## gaseous GeF4(NHMe2)⁺, doublet, in loosely held pieces, cation of: (dimethylamine)tetrafluorogermanium
ωB97X-D3(BJ) results
Hirshfeld charge on Ge: 0.80 e
minimum Hirshfeld charge on a single F atom: -0.19 e
highest net charge on an individual fluorine atom from Hirshfeld population analysis: -0.17 e
Ge Hirshfeld spin population: 0.00
Hirshfeld spin population per F atom: 0.00

## Mo_4 on α-cristobalite SiO2(101) with 4.9 F/nm², putative global minimum, unreacted with the surface
rev-vdW-DF2 results
remark: the same calculation in r2SCAN+rVV10 missed its lab check; rests on an intact structure that is metastable against reacting with the surface; the program warned about an electronic state; a cluster reacted with the surface in this method; the flat form isn't level
E_(N−1) + E_1 − E_N (adsorbed clusters and isolated adatom): 4.94 eV

## SF4 adsorbed on bare Ir(111), coverage 0.98 per nm², intact
r2SCAN+rVV10 results
remark: at best metastable, as a reacted form is lower in r2SCAN+rVV10
surface preparation energy (distortion to the adsorption geometry): 0.27 eV
E_def(adsorbate): 0.07 eV
interaction energy between the distorted adsorbate and distorted surface: -1.27 eV
dispersion component of the adsorption energy from the nonlocal correlation functional: -0.39 eV
ZPE change on adsorption: 0.03 eV
harmonic wavenumber of the highest-frequency adsorbate mode: 804 cm-1

## Mg:ZrO2 in the antipolar Pbca phase, 3.12 cation% Mg, with compensating V_O on 1.56% of O sites, lattice-matched to the polar phase's (001) plane under -3% biaxial strain, own minimum-energy orientation, cation disorder from a single Zr31MgO63 SQS
r2SCAN results
remark: not checked against measurements
smallest pseudocubic lattice constant: 4.918 Å
intermediate pseudocubic lattice parameter: 5.119 Å
longest edge of the pseudocubic cell: 5.311 Å

## bare Ru(0001), reaction Ru(chd)(CO)3 → Ru(chd)(CO)2* + CO* (Ru(chd)(CO)3 = tricarbonyl(1,3-cyclohexadiene)ruthenium) at a full inhibitor layer of acetylacetone (enol) (bound by Hacac → C5H7O2* + ½ H2; 2.5 per nm²), 1.57 nm² cell, gas at 10 Pa
transition-state theory on optB88-vdW//r2SCAN+rVV10 results
remark: not checked against measurements; from a constrained structure, not a true saddle; the inhibitors move aside, over an unknown barrier; the top may be a constrained point on the way into the layer; with estimated vibrations
Arrhenius E_a of the reaction from the adsorbed state at 250 °C: 1.32 eV
log10 of the rate constant from the adsorbed state in s⁻¹ at 250 °C: -0.6
lg(k_rev/s⁻¹), T = 250 °C: -7.2
log10 of the reactive sticking coefficient at 250 °C: -11.1

## bare (111)-oriented copper surface, surface Cu atom (bonded to 9 Cu, and to Hf of the adsorbate; 0.1 Å below the adsorbate-free surface's top heavy atom) beside the adsorbed product of the step HfCl4 → HfCl3* + Cl*, 1.14 nm⁻² coverage
r2SCAN on r2SCAN+rVV10 geometries results
remark: the product may have lower forms
ground-state Bader charge of Cu: -0.42 e
Bader charge on Cu in the core-hole state, including the charge of the hole: 0.03 e

## amorphous In-Ga-Zn oxide (In:Ga:Zn = 2:1:2), Ga atom (bonded to 4 O; 3.56 Å from the defect) (the higher in shift of 2 such) at an O vacancy holding one H (charge +1; as H on metal; the missing O was bonded to 1 In and 2 Ga; nearest metals Ga at 2.1 Å, Ga at 2.4 Å, In at 2.7 Å, Zn at 3.2 Å and Zn at 3.2 Å)
r2SCAN results
remark: not checked against measurements; a learned potential made the glass; without the cell's charged background, about 0.2 eV higher per unit of positive charge; with the core hole its sign may differ
initial-state ΔBE(Ga 1s) vs. the Ga mean in the defect-free film: 0.43 eV
defect-induced initial-state shift in the Ga 1s binding energy of the same atom: 0.37 eV

## single Pd adatom on hydroxylated α-Al2O3(0001), with 15.3 bridging OH per nm², before reaction with the surface
r2SCAN+rVV10 results
remark: this method missed its lab check
binding energy relative to the free atom (positive = bound): 1.38 eV

## first-order saddle point on the gas-phase ligand-exchange pathway from GaF3 + Si2H6 to GaHF2 + SiH3SiH2F, on the singlet surface
ωB97X-D3(BJ) results
breaking gallium–fluorine bond distance: 1.89 Å
breaking-bond Ga-F MBO: 0.56
breaking silicon–hydrogen bond distance: 1.75 Å
breaking-bond Si-H MBO: 0.45
r(Ga–H) for the bond being formed: 1.67 Å
Mayer bond order of the incipient Ga···H bond: 0.50

## C6H6 adsorbed on Mo/N-terminated β-Mo2N(001)
RPBE//rev-vdW-DF2 results
remark: the same calculation in rev-vdW-DF2 missed its lab check on binding energies
harmonic Gibbs free energy of adsorption at 10 Pa and 200 °C: 0.33 eV
harmonic Gibbs free energy of adsorption at 10 Pa and 300 °C: 0.60 eV
harmonic Gibbs free energy of adsorption at 10 Pa and 400 °C: 0.85 eV

## reduced-density amorphous InGaZnO4 (ρ = 5.24 g cm⁻³), O atom (bonded to 2 In and 1 Ga; 3.15 Å from the defect) at an O vacancy (charge +2; the missing O was bonded to 1 In, 1 Ga and 1 Zn; nearest metals In at 2.3 Å, Zn at 2.4 Å, Ga at 2.8 Å, In at 3.1 Å and Ga at 3.4 Å)
HSE06 on r2SCAN geometries results
remark: such values missed their lab check; a learned potential made the glass
¹⁷O QCC (C_Q): 4.99 MHz

## amorphous phase of In-Ga-Zn-O with 5:1:6 cation stoichiometry, Zn atom (bonded to 4 O; 2.85 Å from the defect) at interstitial H (charge -1; as a hydroxyl; nearest metals Zn at 2.3 Å, Zn at 2.4 Å, Zn at 2.8 Å, Zn at 2.8 Å and In at 2.8 Å)
r2SCAN results
remark: not checked against measurements; a learned potential made the glass; it may ionize in a larger cell; metals trap two of the electrons, and in HSE06 such forms are almost never as stable as charge +1; includes a lasting rearrangement of the glass; without the cell's charged background, about 0.2 eV higher per unit of positive charge; with the core hole its sign may differ
initial-state ΔBE(Zn 1s) vs. the Zn mean in the defect-free film: 0.19 eV
defect-induced initial-state shift in the Zn 1s binding energy of the same atom: -0.01 eV